Relaxed structures from a DFT study of Sn on Zn's site in ZnO (P63mc)

They can include metastable forms and reference structures, such as a clean host or a free molecule. Learned potentials proposed many of the starting structures, and made any amorphous part.

A periodic cell (O70SnZn69, charge +2), relaxed in HSE06:
140
Lattice="0 11.2078 -5.2115 8.0885 -8.4059 -5.2115 -8.0885 -8.4059 -5.2115" pbc="T T T"
O 0.001 -3.756 -13.674
O 0.001 -9.342 -13.619
Zn 0.006 -7.456 -13.048
Zn -1.618 -4.684 -13.038
Zn 1.633 -4.683 -13.039
Zn -3.315 -1.946 -13.021
Zn 0.08 -1.946 -13.021
Zn 3.257 -1.875 -13.025
O -3.241 -7.449 -11.054
O 0.005 -7.449 -11.054
O -1.618 -4.655 -11.061
O 1.621 -4.656 -11.064
O -3.231 -1.856 -11.069
O -0.004 -1.856 -11.068
O -4.835 0.93 -11.063
O -1.618 0.934 -11.117
O 1.6 0.93 -11.063
O 0.018 -13.088 -11.048
O -1.618 -10.271 -10.952
O 1.639 -10.279 -11.048
O 3.242 -7.469 -11.05
O 3.234 -1.859 -11.048
O 4.847 0.926 -11.044
Zn -1.618 -12.197 -10.548
Zn 0.049 -9.31 -10.545
Zn 0.008 -14.971 -10.445
Zn 1.639 -12.151 -10.438
Zn -1.618 -6.518 -10.444
Zn 1.638 -6.518 -10.44
Zn -3.241 -3.743 -10.428
Zn 0.006 -3.743 -10.428
Zn 3.239 -3.73 -10.427
Zn -1.618 -1.01 -10.379
Zn -4.859 -0.939 -10.413
Zn 1.624 -0.939 -10.413
Zn 4.855 -0.937 -10.403
Zn -6.476 1.864 -10.425
Zn -3.299 1.909 -10.373
Zn 0.064 1.909 -10.373
Zn 3.241 1.864 -10.425
Zn 6.471 1.86 -10.433
O -1.618 -12.144 -8.452
O 1.614 -12.14 -8.451
O -3.237 -9.339 -8.452
O 0.001 -9.339 -8.451
O 3.249 -9.331 -8.452
O -4.867 -6.53 -8.459
O -1.618 -6.548 -8.457
O 1.631 -6.53 -8.459
O -3.233 -3.734 -8.456
O -0.003 -3.734 -8.456
O -6.456 1.861 -8.452
O 3.22 1.861 -8.452
O 6.471 1.863 -8.451
O 4.852 4.65 -8.463
O 4.855 -6.536 -8.441
O -6.467 -3.731 -8.447
O 3.232 -3.731 -8.447
O 6.471 -3.727 -8.401
O -4.84 -0.931 -8.446
O -1.618 -0.924 -8.447
O 1.605 -0.932 -8.446
O 4.853 -0.936 -8.408
O -3.224 1.871 -8.439
O -0.011 1.871 -8.439
O -4.845 4.669 -8.446
O -1.618 4.674 -8.437
O 1.61 4.669 -8.446
Sn -1.618 -10.274 -7.877
Zn -4.957 -10.305 -7.804
Zn 1.722 -10.305 -7.804
Zn 4.87 -10.278 -7.812
Zn 3.247 -7.464 -7.819
Zn -3.261 -7.365 -7.803
Zn 0.025 -7.365 -7.803
Zn -4.854 -4.655 -7.823
Zn -1.618 -4.654 -7.822
Zn 1.618 -4.655 -7.823
Zn 4.839 -4.675 -7.832
Zn -6.452 -1.87 -7.83
Zn -3.233 -1.873 -7.808
Zn -0.002 -1.873 -7.808
Zn 3.217 -1.87 -7.83
Zn 6.471 -1.863 -7.805
Zn -4.846 0.93 -7.808
Zn -1.618 0.934 -7.788
Zn 1.611 0.93 -7.808
Zn 4.847 0.95 -7.837
Zn -3.228 3.746 -7.793
Zn -0.007 3.746 -7.793
Zn 3.22 3.723 -7.828
Zn -1.618 6.541 -7.796
Zn 1.596 6.53 -7.813
O -3.223 -7.48 -5.851
O -0.012 -7.48 -5.851
O -1.618 -4.68 -5.85
O 3.233 3.75 -5.852
O -6.453 -7.482 -5.843
O 3.217 -7.482 -5.843
O 6.471 -7.479 -5.843
O -4.84 -4.676 -5.845
O 1.604 -4.676 -5.846
O 4.835 -4.682 -5.836
O -3.226 -1.875 -5.84
O -0.009 -1.875 -5.84
O 3.214 -1.873 -5.837
O -1.618 0.932 -5.827
O 1.611 0.937 -5.838
O -3.23 3.741 -5.822
O -0.005 3.741 -5.823
O -1.618 6.539 -5.816
O 1.619 6.547 -5.837
O 0.006 9.332 -5.833
Zn 4.804 -0.904 -5.334
Zn 4.846 -6.565 -5.234
Zn -4.853 -6.532 -5.207
Zn -1.618 -6.525 -5.19
Zn 1.617 -6.532 -5.207
Zn -3.225 -3.739 -5.208
Zn -0.01 -3.739 -5.208
Zn 3.214 -3.745 -5.227
Zn -4.826 -0.928 -5.221
Zn -1.618 -0.936 -5.204
Zn 1.59 -0.927 -5.221
Zn -3.23 1.872 -5.206
Zn -0.005 1.872 -5.206
Zn 3.215 1.888 -5.229
Zn -1.618 4.674 -5.184
Zn 1.615 4.676 -5.216
Zn -0.002 7.469 -5.192
O -3.232 -3.736 -3.231
O -0.003 -3.735 -3.231
O 3.24 -3.734 -3.24
O -1.618 -0.932 -3.229
O 1.604 -0.925 -3.241
O -0.002 1.87 -3.23
Zn -0.017 -1.872 -2.601
Zn -1.618 0.934 -2.611
Zn 1.606 0.942 -2.607
Zn 0.015 3.731 -2.621

A periodic cell (O70SnZn69, charge +2), relaxed in HSE06:
140
Lattice="0 11.2078 -5.2115 8.0885 -8.4059 -5.2115 -8.0885 -8.4059 -5.2115" pbc="T T T"
O -0.001 -9.36 -13.674
O -0.001 -3.735 -13.663
Sn 1.618 -4.671 -13.088
Zn -0.08 -7.55 -13.021
Zn -1.722 -4.702 -13.015
Zn -3.247 -1.861 -13.03
Zn -0.025 -1.762 -13.014
Zn 3.261 -1.761 -13.014
O -0.005 -13.053 -11.054
O -1.62 -10.26 -11.064
O 1.618 -10.259 -11.061
O 0.004 -7.46 -11.068
O 3.232 -7.46 -11.068
O -1.6 -4.674 -11.063
O 1.618 -4.67 -11.117
O -3.217 -1.878 -11.055
O 0.012 -1.876 -11.063
O 3.224 -1.876 -11.063
O -1.604 0.928 -11.057
O 1.618 0.924 -11.061
O 4.84 0.928 -11.057
O -3.234 -7.463 -11.048
O -4.835 0.921 -11.048
Zn -0.049 -14.914 -10.545
Zn -6.471 1.812 -10.548
Zn -1.638 -12.122 -10.44
Zn 1.618 -12.122 -10.444
Zn -0.006 -9.346 -10.427
Zn 1.618 -6.614 -10.379
Zn -1.624 -6.543 -10.413
Zn -3.241 -3.74 -10.425
Zn -0.063 -3.695 -10.373
Zn 3.299 -3.695 -10.373
Zn -4.845 -0.961 -10.445
Zn -1.617 -0.928 -10.418
Zn 1.618 -0.921 -10.401
Zn 4.853 -0.928 -10.418
Zn -3.214 1.858 -10.438
Zn 0.01 1.865 -10.419
Zn 3.226 1.865 -10.419
Zn 6.45 1.859 -10.439
O 1.618 -12.152 -8.457
O -1.631 -12.135 -8.459
O 0.003 -9.338 -8.456
O 3.233 -9.338 -8.456
O -6.47 -3.741 -8.451
O -3.22 -3.743 -8.451
O 6.456 -3.743 -8.452
O -4.852 -0.954 -8.462
O -6.471 1.866 -8.452
O -3.239 1.87 -8.451
O 6.475 1.87 -8.451
O -4.852 4.67 -8.451
O -1.604 4.679 -8.452
O 4.84 4.679 -8.452
O -3.231 -9.335 -8.447
O -4.852 -6.54 -8.408
O -1.604 -6.535 -8.446
O 1.618 -6.528 -8.446
O 4.84 -6.536 -8.446
O 0.012 -3.733 -8.439
O 3.225 -3.733 -8.439
O -1.609 -0.935 -8.446
O 1.618 -0.93 -8.436
O 4.845 -0.935 -8.446
O 0.004 1.868 -8.442
O 3.233 1.868 -8.442
O 1.618 4.671 -8.44
Zn -4.838 -10.279 -7.832
Zn -1.618 -10.259 -7.822
Zn 1.618 -10.258 -7.822
Zn 4.854 -10.259 -7.823
Zn -3.216 -7.474 -7.83
Zn 0.002 -7.477 -7.807
Zn 3.234 -7.477 -7.808
Zn -4.847 -4.654 -7.837
Zn -1.611 -4.674 -7.808
Zn 1.618 -4.67 -7.788
Zn 4.847 -4.674 -7.808
Zn -6.471 -1.882 -7.827
Zn -3.22 -1.881 -7.828
Zn 0.008 -1.858 -7.793
Zn 3.229 -1.858 -7.793
Zn 6.456 -1.881 -7.828
Zn -4.773 0.856 -7.809
Zn -1.596 0.926 -7.813
Zn 1.618 0.937 -7.796
Zn 4.832 0.926 -7.813
Zn -3.131 3.705 -7.804
Zn 0.017 3.731 -7.812
Zn 3.219 3.731 -7.812
Zn -1.606 6.545 -7.819
Zn 1.618 6.537 -7.823
O -3.232 -1.855 -5.852
O -3.253 3.732 -5.851
O -3.214 -7.477 -5.836
O 0.009 -7.479 -5.839
O 3.227 -7.479 -5.84
O 6.45 -7.477 -5.837
O -1.611 -4.667 -5.838
O 1.618 -4.672 -5.827
O 4.847 -4.667 -5.838
O -4.847 -4.647 -5.842
O 0.006 -1.863 -5.822
O 3.231 -1.863 -5.823
O -1.618 0.943 -5.836
O 1.618 0.934 -5.816
O -0.005 3.728 -5.833
O 3.242 3.728 -5.833
O -1.636 6.528 -5.843
O 1.618 6.531 -5.843
O -0.018 9.327 -5.836
O -6.47 -7.47 -5.74
Zn -4.804 -6.508 -5.333
Zn -1.59 -6.532 -5.221
Zn 1.618 -6.54 -5.204
Zn 4.826 -6.532 -5.221
Zn -3.215 -3.716 -5.229
Zn 0.005 -3.732 -5.206
Zn 3.231 -3.732 -5.206
Zn -4.847 -0.941 -5.216
Zn -1.614 -0.928 -5.216
Zn 1.618 -0.93 -5.184
Zn 4.85 -0.928 -5.216
Zn -3.229 1.862 -5.201
Zn 0.002 1.865 -5.192
Zn 3.234 1.865 -5.192
Zn -1.612 4.666 -5.213
Zn 1.618 4.662 -5.222
Zn -0.007 7.445 -5.234
O -3.222 -3.729 -3.248
O 0.002 -3.734 -3.229
O 3.234 -3.734 -3.229
O -1.621 -0.929 -3.236
O 1.618 -0.925 -3.19
O 0 1.866 -3.197
Zn -0.014 -1.873 -2.621
Zn -1.636 0.932 -2.619
Zn 1.618 0.939 -2.594
Zn -0.006 3.752 -2.625
